{"formula": "SnCl2F2", "sg": "I4/mmm, no. 139", "case": "(001) face, against: InP", "xc": "band alignment (HSE06, as a correction to r²SCAN+rVV10)", "barrier for electrons from InP by HSE06 [eV]": -1.00, "barrier for holes from InP by HSE06 [eV]": 3.55, "limiting barrier from InP by HSE06 [eV]": -1.00}
{"formula": "AsClF4", "sg": "Imm2, no. 44", "case": "(110) face, against: InP", "xc": "band alignment (HSE06, as a correction to r²SCAN+rVV10)", "barrier for electrons from InP by HSE06 [eV]": -0.33, "barrier for holes from InP by HSE06 [eV]": 4.60, "limiting barrier from InP by HSE06 [eV]": -0.33}
{"formula": "double perovskite Sr2AlTaO6", "sg": "Fm-3m", "case": "(100) surface, against: InP", "xc": "band alignment (HSE06, as a correction to r²SCAN)", "barrier for electrons from InP by HSE06 [eV]": 3.54, "barrier for holes from InP by HSE06 [eV]": 0.34, "limiting barrier from InP by HSE06 [eV]": 0.34}